With PBE, we obtain for Sr2GaTaO6 (I4/m) ((001)-plane biaxial strain: +0.5%) a strain energy per atom of 0.397 meV per atom and an average in-plane stress (σxx + σyy)/2 (tensile > 0) of 1.184 GPa. With SevenNet-0 (machine-learned potential), we obtain for CsAg2In2As3 (P-4m2) ((001)-plane biaxial strain: +1.5%) a strain energy per atom of 1.306 meV per atom and an average in-plane stress (σxx + σyy)/2 (tensile > 0) of 0.496 GPa.